- calcium palladium germanide (CaPdGe) (space group P21/c, monoclinic), (010) surface, slab thickness = 11.4 Å: DFT (LDA) (remark: doubtful: it includes the strain energy of another functional's geometry) E_surf 1.31 J/m^2
- ruthenium niobium oxide (RuNbO4) (space group P-421m, tetragonal): DFT (r2SCAN) N(E) within ~0.4 eV of E_F 0.353 states/eV per atom
- ordered Zr0.5Ti0.5N (space group P4mm, tetragonal), S_N (site 3 of 6), sublattice concentration 1/24: hybrid DFT (HSE06) (remark: doubtful: it includes the strain energy of another functional's geometry) substitution energy 3.37 eV
- L21 AlNbRu2, Sb_Ru, 6.25% Sb doping: vdW-DF N(E) within ~0.4 eV of E_F 0.465 states/eV per atom
- Sc3BiTe2 (space group Immm): DFT-PBEsol bulk modulus K 68 GPa
- strontium palladium silicide (SrPd2Si2), (100) surface slab, roughly 8 Å in thickness, outermost Pd sites occupied by Cu: DFT-PBEsol mean distance to the closest neighbouring atom 2.534 Å, out-of-plane distance between the outermost atoms 6.503 Å, d_NN between a substituted site and the rest of the film 2.330 Å
- Ba8Sr6Ir (space group R-3), neutral Sr vacancy, 30-atom cell: rev-vdW-DF2 N(E) within ~0.4 eV of E_F 1.326 states/eV per atom
- YB6 (space group Pm-3m), (110) surface, 5.8 Å film: hybrid DFT (HSE06) (remark: doubtful: it includes the strain energy of another functional's geometry) E_surf 3.01 J/m^2
- barium cobalt silver nitride (Ba2CoAgN) (space group P4/mmm, tetragonal), Cl_N, sublattice concentration 1/6: hybrid DFT (HSE06) N(E) within ~0.4 eV of E_F 0.393 states/eV per atom
- Y6BS5 (space group C2/m), neutral S interstitial, 36-atom cell, from the pure elements: hybrid DFT (HSE06) (remark: doubtful: it includes the strain energy of another functional's geometry) defect formation enthalpy ΔH_f 1.06 eV
- AlAsGa2N2 (space group Pm, monoclinic), V_N^{0} (site 2 of 4), 24-site supercell: DFT (r2SCAN) N(E) within ~0.4 eV of E_F 0.107 states/eV per atom
- Al4AsIn3P6 (space group Cm, monoclinic), B_Al (site 3 of 4), sublattice concentration 1/12: MACE-MPA-0 (machine-learned potential) substitution energy 2.28 eV
- V5Au intermetallic (space group Cmmm, orthorhombic), (100) surface, slab thickness = 6.5 Å: hybrid DFT (HSE06) (remark: doubtful: it includes the strain energy of another functional's geometry) E_surf 2.67 J/m^2
- Cu2ZnSiS4 (space group Pc), Br substituting for S (site 2 of 4), 1 in 16: DFT-PBEsol (remark: doubtful) calculated largest spacing between adjacent energy levels near the Fermi level 0.799 eV [observed: undoped Cu2ZnSiS4 (orthorhombic, wurtzite-derived, Pmn21): band gap 3.25 eV]
- Y4CuZn2Ga intermetallic (space group R-3m, rhombohedral), (11-20) surface, slab thickness = 12.4 Å: hybrid DFT (HSE06) work function 3.56 eV
- Bi2SSe2 (space group Pnma, orthorhombic), (001) surface, slab thickness = 5.8 Å: hybrid DFT (HSE06) electron affinity (EA) 4.26 eV